Q: What does r2SCAN on r2SCAN+rVV10 geometries give for a surface O atom (bonded to H and Si, and to Y of the adsorbate; donating an H bond to Cl; 0.1 Å above the adsorbate-free surface's top heavy atom) beside the adsorbed product of the step Y-O-H* + HfCl4 → Y-O-HfCl3* + HCl (earlier: YCp3 binds at O-H and loses Cp as CpH, then H2O replaces the grafted group's Cp with OH, releasing CpH (twice)) on α-cristobalite SiO2(101) surface with 4.9 single silanol groups per nm² (θ = 0.61 nm⁻²) (remark: one OH had gained or lost an atom beforehand, which the equation doesn't show; the product may have lower forms)?
A: The Bader charge on O in the ground state is -1.48 e and the Bader charge on core-ionised O, counting the hole's positive charge is -0.86 e.

Task: estimate the r²SCAN result for a rhodium interstitial defect in monoclinic HfO2 in P21/c (charge +1, atom: O with 1 Rh at 2.04 Å and 3 Hf at 2.10 to 2.21 Å, 2.0 Å from the defect).
Answer: ground-state Bader charge of O -1.23 e and O Bader charge variation ΔQ with respect to the perfect lattice 0.06 e

Q: What does r2SCAN on r2SCAN+rVV10 geometries give for an O atom (bonded to H and O, and to Zn of the surface; donating an H bond to O) of intact adsorbed H2O2 on bare non-crystalline InGaZnO4 (θ = 0.86 nm⁻²) (remark: one small patch, and a learned potential made the glass; at best metastable, as a reacted form is lower; less sure, as electrons probably drifted into a level that the hole pulls down)?
A: The Bader charge on core-ionised O, counting the hole's positive charge is -0.45 e and the extra electrons in the adsorbate's Bader volumes with the core hole relative to the ground state (overestimate of charge transfer) is 0.30.

Q: What does r²SCAN give for Ga on Mg's site in MgO in Fm-3m (charge +1)?
A: The average net Bader charge of 6 oxygen atoms at a distance of 2.0 Å from the defect centre is -1.59 e, the average net Bader charge of 9 magnesium atoms at a distance of 3.0 Å from the defect centre is 1.67 e and the average net Bader charge of 2 magnesium atoms at a distance of 4.2 Å from the defect centre is 1.68 e.

Q: What does r2SCAN on r2SCAN+rVV10 geometries give for a surface O atom (bonded to 2 Al, and to Hf of the adsorbate; level with the adsorbate-free surface's top heavy atom; one of 2 alike) beside the adsorbed product of the step O-H* + O-Hf(NEtMe)3* → (O)2Hf(NEtMe)2* + HNEtMe (earlier: Hf(NEtMe)4 binds at O-H and loses NEtMe as HNEtMe) on hydroxylated (0001) surface of α-Al2O3 with a bridging OH density of 15.3 nm⁻² (θ = 0.73 nm⁻²) (remark: the product may have lower forms)?
A: The Bader charge on O in the ground state is -1.44 e, the Bader charge on core-ionised O, counting the hole's positive charge is -0.85 e and the range of initial-state O 1s core-level shifts among like atoms (max − min) is 0.17 eV.

Q: What does r²SCAN give for a pair made of interstitial oxygen and a hydrogen interstitial defect in hexagonal La2O3 (charge +1, on the O site with 6 La at 2.73 Å, atom: O with 1 O at 1.47 Å and 4 La at 2.46 to 3.13 Å, bonded to the defect's own O)?
A: The ground-state Bader charge of O is -0.77 e and the O Bader charge variation ΔQ with respect to the perfect lattice is 0.67 e.

Task: estimate the r²SCAN result for a pair made of a gallium vacancy and silicon substituting for gallium in monoclinic Ga2O3 (charge -2, on the Ga site with 4 O at 1.84 to 1.87 Å, atom: O with 1 Si at 1.75 Å and 2 Ga at 1.95 Å, 1.7 Å from the defect).
Answer: ground-state Bader charge of O -1.43 e and O Bader charge variation ΔQ with respect to the perfect lattice -0.13 e

Task: estimate the r²SCAN result for a pair made of a hydrogen interstitial defect and fluorine substituting for oxygen in monoclinic HfZrO4 in Pc (polar orthorhombic phase, alternating Hf/Zr (001) layers, charge state 0, O site coordinated by 2 Zr (2.04–2.16 Å) and 1 Hf (2.13 Å)).
Answer: net Bader charge of one oxygen atom located 4.2 Å from the centre of the defect -1.34 e, net Bader charge of one oxygen atom located 4.4 Å from the centre of the defect -1.34 e and net Bader charge of one hafnium atom located 4.8 Å from the centre of the defect 2.65 e

Task: estimate the r2SCAN on r2SCAN+rVV10 geometries result for an O atom (in HO2; bonded to H and O, and to Zr of the surface; donating an H bond to O) of reacted H2O2 (split into HO2 (on Zr) and H (on O)) on ZrO2(-111) (monoclinic, hydroxylated, bridging OH at 4.5 nm⁻²) (θ = 0.75 nm⁻²) (remark: other products may be lower).
Answer: Bader charge on O in the ground state -0.74 e

Q: What does r²SCAN give for Cu on Zn's site next to a vacancy of O in wurtzite ZnO in P63mc (charge +1)?
A: The average net Bader charge of 3 oxygen atoms at a distance of 2.4 Å from the defect centre is -1.24 e, the net Bader charge of one zinc atom located 2.9 Å from the centre of the defect is 1.20 e, the net Bader charge of one oxygen atom located 3.0 Å from the centre of the defect is -1.26 e, the average net Bader charge of 2 zinc atoms at a distance of 3.0 Å from the defect centre is 1.20 e, the average net Bader charge of 3 zinc atoms at a distance of 3.2 Å from the defect centre is 1.28 e and the net Bader charge of one oxygen atom located 3.5 Å from the centre of the defect is -1.26 e.

Q: What does r2SCAN on r2SCAN+rVV10 geometries give for an O atom (in Cl2HMoO2; bonded to Mo, and to 2 Si of the surface) of reacted MoO2Cl2 (split into Cl2MoO (on H and Si) and O (on Si)) on Si(111), with one H on each top Si atom (coverage 0.87 per nm²) (remark: other products may be lower)?
A: The Bader charge on O in the ground state is -1.61 e, the Bader charge on core-ionised O, counting the hole's positive charge is -1.00 e and the extra electrons in the adsorbate's Bader volumes with the core hole relative to the ground state (overestimate of charge transfer) is 0.24.

Q: What does r2SCAN on r2SCAN+rVV10 geometries give for a surface O atom (bonded to 3 In; 0.5 Å below the surface's top heavy atom; one of 6 alike) of clean bixbyite In2O3(111) surface?
A: The Bader charge on O in the ground state is -1.21 e and the Bader charge on core-ionised O, counting the hole's positive charge is -0.77 e.

Q: What does r2SCAN on r2SCAN+rVV10 geometries give for an O atom (bonded to H and C, and to Ti of the surface; donating an H bond to O) of intact adsorbed acetylacetone (enol) on bare TiN (100) substrate (θ = 0.86 nm⁻²)?
A: The Bader charge on O in the ground state is -1.23 e, the Bader charge on core-ionised O, counting the hole's positive charge is -0.80 e and the extra electrons in the adsorbate's Bader volumes with the core hole relative to the ground state (overestimate of charge transfer) is 0.49.

Task: estimate the r²SCAN result for a pair made of a silicon vacancy and an oxygen vacancy in tetragonal ZrSiO4 in I41/amd (defect charge of -2).
Answer: net Bader charge of one oxygen atom located 2.0 Å from the centre of the defect -1.16 e, average net Bader charge of 2 oxygen atoms at a distance of 2.2 Å from the defect centre -1.18 e, net Bader charge of one zirconium atom located 2.6 Å from the centre of the defect 2.68 e, average net Bader charge of 2 oxygen atoms at a distance of 3.0 Å from the defect centre -1.49 e, net Bader charge of one zirconium atom located 3.0 Å from the centre of the defect 2.70 e and average net Bader charge of 3 oxygen atoms at a distance of 3.1 Å from the defect centre -1.49 e

Task: estimate the r2SCAN on r2SCAN+rVV10 geometries result for an O atom (bonded to C and Ti, and to Ru of the surface) of intact adsorbed Ti(OMe)4 on bare RuAl (110) substrate (θ = 1.00 nm⁻²).
Answer: Bader charge on O in the ground state -1.15 e, Bader charge on core-ionised O, counting the hole's positive charge -0.73 e and extra electrons in the adsorbate's Bader volumes with the core hole relative to the ground state (overestimate of charge transfer) 0.60